Simulation summary

ThPt₂B₂C (I4/mmm) was studied in r2SCAN, where its Th-6d N(E_F) per eV per Th atom equals 0.68, its Th-5f N(E_F) per eV per Th atom equals 0.37, its Pt-5d N(E_F) per eV per Pt atom equals 0.30, its B-2p N(E_F) per eV per B atom equals 0.23 and its C-2p N(E_F) per eV per C atom equals 0.12.